At the DFT-r2SCAN level, BaCaPt10 (Pmmm) shows a calculated VBM–CBM gap of 0.00 eV. According to r2SCAN+rVV10, CuTe2 (P-3m1) has an unscreened intraband plasma energy of 7.55 eV, a lowest bare plasma energy over all polarisations of 7.02 eV, a lowest plasmon frequency of 17.45 eV, a plasmonic quality factor −ε_1/ε_2 at 633 nm of 2.2, a fraction of incident sunlight absorbed by an opaque specimen of 17 % and a VLT (10 nm film) of 29 %. At the DFT-r2SCAN level, La2MgZrO6 (P21/c) shows an absolute value of the nuclear quadrupole coupling constant of magnesium of 0.853 MHz, a highest-frequency Mg NQR line of 0.228 MHz, an electric field gradient (EFG) V_zz at zirconium nuclei of -1.88 ×10²¹ V/m², an electric field gradient asymmetry η at the zirconium nucleus of 0.90, an absolute value of the nuclear quadrupole coupling constant of zirconium of 8.01 MHz and a highest-frequency Zr NQR line of 2.15 MHz. At the r2SCAN+rVV10 level, Ag2PoSe3 (C2/c) shows an unscreened intraband plasma energy of 1.55 eV, a lowest bare plasma energy over all polarisations of 0.89 eV, a lowest plasmon frequency of 15.24 eV, a plasmonic quality factor −ε_1/ε_2 at 633 nm of 0.06, a fraction of incident sunlight absorbed by an opaque specimen of 37 % and a VLT (10 nm film) of 16 %. According to r2SCAN+rVV10, C13H13CuKN2O3S (P-1) has a net spin moment of 0.03 μ_B/atom. At the DFT-r2SCAN level, Nd2Rh2In (P4/mbm) shows a resistivity–mean free path product along the worst axis of 28.7 ×10⁻¹⁶ Ω m². At the r2SCAN+rVV10 level, monoclinic Cs6Au3HBr2 (C2/m, monoclinic) shows a Cs–H nearest-neighbor distance of 3.30 Å, a Cs–Au nearest-neighbor distance of 3.52 Å and a Cs–Br nearest-neighbor distance of 3.56 Å. According to DFT-r2SCAN, tetragonal intermetallic Y4Ir3Pd (P4/mmm, tetragonal) has a small-sphere absorption in water over the 400–700 nm range of 25 μm²/μm³ and a small-sphere absorption in water over the 700–1350 nm range of 4.8 μm²/μm³. At the r2SCAN+rVV10 level, rhombohedral Ag3SbTe3 (R-3, rhombohedral) shows a calculated VBM–CBM gap of 0.65 eV. According to DFT-r2SCAN, tetragonal intermetallic Ru4Rh5 (I4/mmm, tetragonal) has an ε_2 at 0.5 eV excluding the intraband (Drude) term of 335, an ε_2 at 0.75 eV excluding the intraband (Drude) term of 154, an ε_2 at 1 eV excluding the intraband (Drude) term of 90, an ε_2 at 1.25 eV excluding the intraband (Drude) term of 67, an ε_2 at 1.5 eV excluding the intraband (Drude) term of 56 and an ε_2 at 2 eV excluding the intraband (Drude) term of 40. According to DFT-r2SCAN, hexagonal intermetallic CaNi2Al (P63/mmc, hexagonal) has a mean net atomic charge of Ca from Bader analysis of 1.38 e, a mean net atomic charge of Ni from Bader analysis of -1.44 e and a mean net atomic charge of Al from Bader analysis of 1.49 e. At the DFT-r2SCAN level, tetragonal scandium tantalum ruthenium silicide (Sc2TaRu5Si2) (P4/mbm, tetragonal) shows an unscreened intraband plasma energy of 2.52 eV, a lowest bare plasma energy over all polarisations of 2.09 eV, a lowest plasmon frequency of 20.69 eV, a fraction of incident sunlight absorbed by an opaque specimen of 51 %, a VLT (10 nm film) of 18 % and an energy width ΔE of the hyperbolic window of 0.00 eV.